DFT results

With DFT (PBEsol), we obtain for the neutral Cl vacancy in rhombohedral AgCl3Mg (space group No. 148) (cell size N_atoms = 40) a net spin moment of the cell of 1 μB and a largest spin moment on one atom of 0.137 μB.